formula; space group; system; functional; remark; E_vac − E_CBM [eV]; measured
CdTe; -; slab model of the (110) surface, about 14 Å thick, with Se for the outermost Te; DFT (PBEsol); -; 4.37; -
monoclinic GaInN₂(010) slab; Cm; 8.4 Å film; PW91; -; 4.55; -
rhombohedral Cd₂S₄SeZn₃(11-20) slab; R3m; 7.9 Å film; HSE06 hybrid DFT; -; 3.60; -
InGaSeTe; R3m; sheet, 1 layer; HSE06@PBE; doubtful; 3.42; -
BiSbSTe2; R3m; sheet, 2 layers; DFT-LDA; doubtful; 4.71; -
ilmenite NaO₃Sb(11-20) slab; -; 10.7 Å film; r2SCAN meta-GGA; -; 4.64; -
monoclinic HfO₄Zr(010) slab; P2₁/m; 7.2 Å film; HSE06@PBE; -; 1.66; -
rhombohedral ScSe₂Tl(11-20) slab; R-3m; 7.8 Å film; DFT-LDA; -; 3.80; -
BiSbTe3; R3m; sheet, 2 layers; PBE+D3(BJ); doubtful; 4.39; -
β-N₄Si₃(0001) slab; -; 4.4 Å film; DFT-LDA; -; 4.88; N4Si3 (amorphous): electron affinity = 2 eV
δ-GaSe; P63mc; sheet, 2 layers; PBE+D4; -; 4.03; GaSe (phase not stated): electron affinity = 3.35 eV
Cl₃Cr₂F₃; -; isolated sheet; DFT (PBEsol); doubtful; 4.73; -
Si2AsP; -; sheet; revPBE; doubtful; 3.74; -
orthorhombic IIn(010) slab; Cmcm; 18.6 Å film; r2SCAN meta-GGA; -; 3.12; -
OZn(10-10) slab; -; 5.7 Å film; HSE06@PBE; -; 4.32; electron affinity = 4.6 eV (single crystal, (10-10) face, sputtered and annealed, extrapolated to time zero after annealing, ARUPS)
rock-salt ClCs(001) slab; Fm-3m; 13.8 Å film; r2SCAN+D3(BJ); -; 0.67; -
orthorhombic Ge₂N₂O(110) slab; Imm2; 8.8 Å film; HSE06 hybrid DFT; -; 4.74; -
orthorhombic Ag₂Cl₅Na₃(010) slab; Immm; 8.3 Å film; r2SCAN meta-GGA; -; 2.76; -
rock-salt PbTe(110) slab; -; 18.2 Å film; HSE06@PBE; -; 3.82; PbTe (cubic, Fm-3m): electron affinity = 4.6 eV (298 K)
trigonal Al₃As₂P(11-20) slab; P3m1; 4.0 Å film; HSE03; -; 3.58; -
hexagonal O₂RbSc(11-20) slab; P6₃/mmc; 4.9 Å film; r2SCAN meta-GGA; -; 0.85; -
S₄Se₃TeZr₄; -; isolated sheet; DFT (PBE); -; 5.07; -
tetragonal LaSbTe(101) slab; P4/nmm; 7.9 Å film; optB88-vdW; -; 4.90; -
β-quartz BeF₂(10-11) slab; -; 13.3 Å film; HSE06 hybrid DFT; -; 2.19; -